Q: What does transition-state theory on r2SCAN+rVV10 give for the reaction HfCp(NMe2)3 → C11H22HfN3* + H* (by C-H scission; HfCp(NMe2)3 = (cyclopentadienyl)tris(dimethylamido)hafnium) at a full inhibitor layer of thiophene (bound by thiophene → C4H3S* + ½ H2; 4.7 per nm²), less one molecule per cell, on clean copper (111) surface (1.48 nm² cell, gas at 10 Pa) (remark: not checked against measurements; a product has no bond to the surface, and might desorb; assumes that the H is carried off; with estimated vibrations)?
A: The log10(net TOF / s⁻¹) at 150 °C, without competing reactions is -3.9, the log10(net TOF / s⁻¹) at 250 °C, without competing reactions is -3.6 and the log10(net TOF / s⁻¹) at 350 °C, without competing reactions is -3.4.

Q: What does transition-state theory on optB88-vdW//r2SCAN+rVV10 give for the reaction [C4H9S]* + MoO2Cl2 → Cl* + [C4H9S]MoO2Cl at a full inhibitor layer of butanethiol (bound by BuSH + F* → C4H9S* + HF; 4.2 per nm²) on a-HfO2 (F coverage: 6.7 nm⁻²) (1.19 nm² cell, gas at 10 Pa) (remark: not checked against measurements; one patch of a glass that a learned potential made; the slab has a lower form; with estimated vibrations)?
A: The E_a for desorption of the gaseous product (Arrhenius, 400 °C) is 1.29 eV and the log10 of the rate coefficient for desorption of the gaseous product in s⁻¹ at 400 °C is 10.0.

Q: What does transition-state theory on optB88-vdW//r2SCAN+rVV10 give for HfCl4 adsorbed on a full inhibitor layer of (tert-butyl)(dimethylamino)dimethylsilane (bound by SiMe2(tBu)(NMe2) → SiC8H20N* + ½ H2; 2.0 per nm²) on clean tungsten (110) surface (1.48 nm² cell) (remark: not checked against measurements; it binds more strongly between the inhibitors; rates may be too high at low temperature; with estimated vibrations)?
A: The activation energy of non-dissociative desorption at 250 °C (Arrhenius) is 0.54 eV, the log10(k_des/s⁻¹) for molecular desorption at 150 °C is 10.0, the log10(k_des/s⁻¹) for molecular desorption at 250 °C is 11.3 and the log10(k_des/s⁻¹) for molecular desorption at 350 °C is 12.1.

Q: What does transition-state theory on rev-vdW-DF2//r2SCAN+rVV10 give for the reaction Mo(cht)(CO)3 → C10H7MoO3* + H* (by C-H scission, on the surface's metal atoms; Mo(cht)(CO)3 = tricarbonyl(cycloheptatriene)molybdenum) at a full inhibitor layer of 3-hexyne (bound by hexyne → C6H9* + ½ H2; 2.8 per nm²), less one molecule per cell, on clean TiN(100) surface (1.78 nm² cell, gas at 10 Pa) (remark: not checked against measurements; from a constrained structure, not a true saddle; its electronic state is in doubt; other bonds change too; with estimated vibrations)?
A: The Arrhenius activation energy of the reaction from the adsorbed state at 250 °C is 1.52 eV and the log10 of the forward rate constant from the adsorbed state (s⁻¹) at 250 °C is -1.5.

Task: estimate the transition-state theory on optB88-vdW//r2SCAN+rVV10 result for the reaction O-[C3H9Si]* + HfCl4 → O-HfCl3* + [C3H9Si]Cl at a full inhibitor layer of (dimethylamino)trimethylsilane (bound by SiMe3(NMe2) + H* → SiC3H9* + C2H7N; 2.3 per nm²), less one molecule per cell, on hydroxylated rutile SnO2(110), with 4.7 terminal OH and 4.7 bridging OH per nm² (1.29 nm² cell, gas at 10 Pa) (remark: not checked against measurements; from a constrained structure, not a true saddle; sensitive to the slab's thickness; with estimated vibrations).
Answer: log10 of the forward rate constant from the adsorbed state (s⁻¹) at 250 °C -12.1

Q: What does transition-state theory on r2SCAN+rVV10 give for the reaction Ru(tmm)(CO)3 → Ru(tmm)(CO)2* + CO* (Ru(tmm)(CO)3 = tricarbonyl(trimethylenemethane)ruthenium) at a full inhibitor layer of (dimethylamino)trimethylsilane (bound by SiMe3(NMe2) → SiC4H12N* + CH3*; 1.1 per nm²) on clean WC(0001) (W-terminated) (0.88 nm² cell, gas at 10 Pa) (remark: not checked against measurements; with estimated vibrations)?
A: The Arrhenius activation energy of the reaction from the adsorbed state at 250 °C is 0.21 eV, the log10 of the pre-exponential factor for the reaction from the adsorbed state in s⁻¹ at 250 °C is 13.1, the log10 of the forward rate constant from the adsorbed state (s⁻¹) at 250 °C is 11.0, the log10 of the reverse rate constant in s⁻¹ at 250 °C is 8.5 and the log10 of the site-normalized forward reaction rate in s⁻¹ at 250 °C, treating the reaction as irreversible is 4.2.

Q: What does transition-state theory on r2SCAN+rVV10 give for the reaction [C6H5N]H* + Hf(NMe2)4 → [C6H5N]Hf(NMe2)3* + HNMe2 (Hf(NMe2)4 = tetrakis(dimethylamido)hafnium) at a full inhibitor layer of aniline (bound by aniline → C6H6N* + ½ H2; 3.9 per nm²) on clean distorted cubic-phase TaN(100) (1.54 nm² cell, gas at 10 Pa) (remark: not checked against measurements; from a constrained structure, not a true saddle; its electronic state is in doubt; the ideal slab's distortion is peculiar to this cell; with estimated vibrations)?
A: The log10 of the pre-exponential factor for the reaction from the adsorbed state in s⁻¹ at 250 °C is 6.6 and the log10 of the forward rate constant from the adsorbed state (s⁻¹) at 250 °C is -35.2.

Q: What does transition-state theory on HSE06-D3(BJ)//r2SCAN+rVV10 give for the reaction O-H* + MoCl5 → O-MoCl4* + HCl on (0001) facet of wurtzite-type ZnO bearing 5.6 bridging hydroxyl (OH) groups per square nanometer (1.08 nm² cell, gas at 10 Pa) (remark: r2SCAN+rVV10 missed its lab check on sticking probabilities; a higher saddle may lie on the way; includes a rearrangement of the surface; the polar slab has an unscreened field; the saddle may be that of another motion; with estimated vibrations)?
A: The log10(net TOF / s⁻¹) at 150 °C, without competing reactions is -6.9, the log10(net TOF / s⁻¹) at 250 °C, without competing reactions is -3.0, the log10(net TOF / s⁻¹) at 350 °C, without competing reactions is -0.4 and the log10(net TOF / s⁻¹) at 450 °C, without competing reactions is 1.5.